| Compound | Space group | Method | Remark | Mixing energy relative to Ga3AlN2P2 and Ga3AlN2As2 in the Cmm2 structure [meV atom⁻¹] |
|---|---|---|---|---|
| Ga3AlN2AsP | Cm | DFT-r2SCAN | doubtful: it includes the strain energy of another functional's geometry | 4.456 |